Q: What does r²SCAN+rVV10 give for the nickel(II) sulfide (11-20)/sodium telluride (110) interface (remark: this method failed a lab check: work of separation)?
A: The work of separation is 0.598 J/m².

Task: estimate the a dielectric-dependent hybrid + SOC result for the interface of potassium niobate with La0.5Bi0.5LuO3 on a (001) PbSnO3 substrate.
Answer: hole barrier from the first layer into the second -0.633 eV, calculated first layer's gap 2.75 eV and calculated second layer's gap 3.89 eV

Q: What does r²SCAN+rVV10 give for the gold(111)/Ta2Ni(110) interface?
A: The work of separation is 4.15 J/m², the shortest distance across is 2.72 Å and the contact potential is 1.35 eV.

Q: What does r2SCAN meta-GGA give for the vanadium/germanium(001) contact?
A: The interface energy is 0.311 J/m².

Q: What does r²SCAN+rVV10 with HSE06 band edges give for Fm-3m SrF2(110) on Pnma ScAlO3(001), fit 2?
A: The valence offset (film less substrate) is -3.09 eV and the conduction offset (film less substrate) is -0.555 eV.

Task: estimate the r²SCAN+rVV10 with HSE06 band edges result for Fm-3m NaCl(110) on Ia-3 Pr2O3(110) (remark: 4f levels left out).
Answer: valence offset (film less substrate) -1.22 eV and conduction offset (film less substrate) 0.421 eV

Task: estimate the r²SCAN+rVV10 result for I41md TaP(001) on Pm-3m BaSnO3(100).
Answer: shortest distance across 1.89 Å and interface dipole 1.15 eV

Q: What does r²SCAN+rVV10 with HSE06 band edges give for tungsten(110) on top of alumina(01−12) (corundum type)?
A: The electron barrier is 3.86 eV.
In experiments on W on Al2O3, the Schottky barrier for electrons is 3.9 eV (film, STM hot-electron injection).

Task: estimate the r²SCAN with hybrid band edges result for an a-AlPO4 gate dielectric on 4H-SiC (remark: a learned potential made the glass).
Answer: hole barrier 2.50 eV

Task: estimate the r2SCAN meta-GGA result for Ti3TaO(310) (Pm-3m).
Answer: surface energy 2.3 J/m2

Task: estimate the an estimate of the branch point (r²SCAN+rVV10) result for Ga7AlSb8 (F-43m).
Answer: height of the branch point above the valence-band top -0.04 eV

Q: What does r²SCAN+rVV10 with HSE06 band edges give for Fm-3m RbF(100) on Ia-3 Pr2O3(100) (remark: 4f levels left out)?
A: The valence offset (film less substrate) is -3.24 eV and the conduction offset (film less substrate) is -0.542 eV.

Q: What does r²SCAN+rVV10 give for P212121 BaSiO3(001) on I4/mmm Bi2O2Se(112)?
A: The work of separation is 0.853 J/m², the shortest distance across is 2.35 Å and the interface dipole is -1.25 eV.

Q: What does r2SCAN meta-GGA give for KY3ThCoNi2C9 (Pmn2_1)?
A: The energy above competing phases is 67 meV/atom, the cohesive energy is 6.29 eV/atom and the states at Fermi level is 0.24 per eV per atom.

Task: estimate the r²SCAN+rVV10 result for the zinc fluoride (101)/nickel tungstate (120) interface, fit 2.
Answer: work of separation 0.869 J/m², shortest distance across 2.00 Å and interface dipole -0.854 eV

Task: estimate the r²SCAN+rVV10 result for the niobium carbide (100)/sodium iodide (100) interface.
Answer: shortest distance across 3.33 Å and interface dipole 0.674 eV

Q: What does r²SCAN+rVV10 give for the cadmium diphosphide (010)/Sr3SiO(010) interface?
A: The work of separation is 1.60 J/m², the shortest distance across is 2.21 Å and the interface dipole is 1.44 eV.

Task: estimate the r²SCAN+rVV10 result for P-3m1 La2O3(0001) on P41212 TeO2(110).
Answer: work of separation 0.526 J/m², shortest distance across 2.28 Å and interface dipole 0.0811 eV

Task: estimate the r²SCAN with HSE06 band edges result for Mo on amorphous HfSiO4 (remark: a learned potential made the glass; doubtful).
Answer: hole barrier 4.75 eV

Q: What does r²SCAN+rVV10 with HSE06 band edges give for an iron(II) fluoride (101)/nickel fluoride (101) heterostructure?
A: The valence offset (film less substrate) is 2.40 eV and the conduction offset (film less substrate) is 0.124 eV.

Q: What does r²SCAN+rVV10 with HSE06 band edges give for a zinc oxide (11-20)/AlInP2(112) [zincblende (110)] heterostructure?
A: The valence offset (film less substrate) is -1.31 eV and the conduction offset (film less substrate) is -0.971 eV.

Task: estimate the r²SCAN with HSE06 band edges result for the ruthenium/boron arsenide (001) contact (remark: this method failed a lab check: a barrier's change between two contacts on one III–V crystal; this method failed a lab check: a barrier's change between two nitrides or other such compounds on Si or Ge).
Answer: electron barrier 1.28 eV and hole barrier 0.477 eV

Q: What does r2SCAN meta-GGA give for Co3Si6H (R-3m)?
A: The net moment is 0.0 μB/atom.

Q: What does r²SCAN+rVV10 with HSE06 band edges give for P-3m1 MgCl2(0001) on Pnma MoO3(100)?
A: The valence offset (film less substrate) is 0.601 eV and the conduction offset (film less substrate) is 4.40 eV.